DFT results

Within HSE06 on r2SCAN geometries, an O atom (bonded to 3 In and 1 Zn; 3.33 Å from the defect) at interstitial H (charge -1; as H on metal; nearest metals In at 1.9 Å, In at 2.3 Å, In at 2.9 Å, Ga at 3.1 Å and Ga at 3.4 Å) in a-In–Ga–Zn–O with cation ratio In:Ga:Zn = 10:1:1 (remark: such values missed their lab check; a learned potential made the glass; usually not the lowest form at this charge) is found to have a ¹⁷O quadrupolar coupling constant C_Q of -0.78 MHz.